Simulation summary

Compound	Space group	System	Method	Remark	Spring constant for stretching between molybdenum and the closest carbon atom [eV/Å²]	Bond-stretching force constant between molybdenum and each of its 2nd to 3rd closest carbon atoms [eV/Å²]	Spring constant along the line from molybdenum to the 4th closest carbon atom [eV/Å²]
4H-SiC	P63mc	Mo on Si's site, 4H polytype, quasi-cubic (k) Si site, charge +1, 1 unpaired electron	PBEsol	rough, as its electronic state depends on the k-points; the force constants are rough; sensitive to a small gap between the defect's levels	14.5	13.6	12.2